crystal	space group	case	theory	remark	result
tetragonal Mg2Sc2Cu3Zn	P-4m2	in the unit cell of Mg2Sc2Au3Zn	r2SCAN+SOC	-	density of states within about 0.2 eV of the Fermi level 0.636 states/eV per atom
Au2SnIn	Fm-3m	-	DFT-r2SCAN	-	density of states within about 0.2 eV of the Fermi level 0.420 states/eV per atom; mean Fermi velocity 11.80 10⁵ m/s
rhombohedral Y2Au3Zn	R-3m	-	r2SCAN+SOC	-	density of states within about 0.2 eV of the Fermi level 0.622 states/eV per atom
trigonal La3Ag2Al	P-3m1	-	DFT-HSE06	-	density of states within about 0.2 eV of the Fermi level 0.746 states/eV per atom
trigonal BaAl2C2	P-3m1	in the unit cell of SrAl2C2	DFT-PBEsol	-	density of states within about 0.2 eV of the Fermi level 0.223 states/eV per atom
2H-TaS2	-	-1.5% (0001) biaxial strain	HSEsol	-	density of states within about 0.2 eV of the Fermi level 0.601 states/eV per atom
monoclinic Ag3BiS4	C2/m	-	DFT-HSE06	-	density of states within about 0.2 eV of the Fermi level 0.274 states/eV per atom
orthorhombic Ta3MoSi2	Cmmm	-	r2SCAN+SOC	-	density of states within about 0.2 eV of the Fermi level 0.535 states/eV per atom
orthorhombic Mn2CoB2	Cmmm	-	r2SCAN+rVV10	-	density of states within about 0.2 eV of the Fermi level 0.346 states/eV per atom; spin polarisation near the Fermi level 45.93 %; largest spin moment on one atom 2.783 μB
cubic Y2Sc6C	Fm-3m	in the unit cell of Y2Sc6O	HLE17	-	density of states within about 0.2 eV of the Fermi level 1.783 states/eV per atom
CoAgSn2	P-3m1	-	TM	doubtful: the cell isn't fully relaxed	density of states within about 0.2 eV of the Fermi level 0.619 states/eV per atom; mean Fermi velocity 5.570 10⁵ m/s
tetragonal CaY2InO	P4/mmm	-	DFT-HSE06	-	density of states within about 0.2 eV of the Fermi level 0.340 states/eV per atom; shear modulus (Hill average) 55.81 GPa; Young's modulus (Hill average) 134.3 GPa; elastic constant C11 150.1 GPa; elastic constant C12 47.79 GPa; elastic constant C13 39.90 GPa